Simulation summary

crystal & system & method & remark & result \\
\hline
monoclinic hafnium oxide & substitutional Co impurity at the Hf site (CoHf), μ_tot(q = -1) = 4 μB, μ_tot(q = -2) = 3 μB & HISS & the host also self-traps holes; such barriers missed their lab check, and real ones can be far lower & nonradiative hole capture barrier in the Marcus approximation, charge state -2 before capture 0.42 eV \\
c-silicon & substitutional Rh (RhSi), μ_tot(q = 0) = 1 μB, μ_tot(q = -1) = 0 μB & HSE06 hybrid DFT & such barriers missed their lab check, and real ones can be far lower & nonradiative electron capture barrier in the Marcus approximation, charge state 0 before capture 0.01 eV; nonradiative hole capture barrier in the Marcus approximation, charge state -1 before capture 0.63 eV \\